Computed values

Formula, System, Method, Remark, Interatomic Ge-Br distance in the activated complex (bond made by the reaction) [Å], Lower bound on the barrier's imaginary frequency along the reaction coordinate at the transition state [cm⁻¹]
"Ge(100)-(2×1), with one H on each dimer atom", "etch step Br(g) → Br (on its neighbour Ge), with none of the surface's bonds parted (the first reaction of Br• near the Ge-Ge back bond of (*Ge)GeBr3; once the site has reacted with 2 HBr), 1.28 nm² cell", r2SCAN+rVV10, its electronic state is in doubt; the etchant has already bound at the start; the saddle may be that of another motion, 3.33, 19